According to RPBE//rev-vdW-DF2, the reaction SiH2Cl2* → SiH2Cl* + Cl* on Co/Si-terminated CoSi(100) precovered with 8.5 Cl per nm² (cell cross-section 1.17 nm^2) (remark: the layer rearranges into a higher form than its reference, and a lower one may exist) has a transition-state energy referenced to the vapor-phase reactant of 4.41 eV.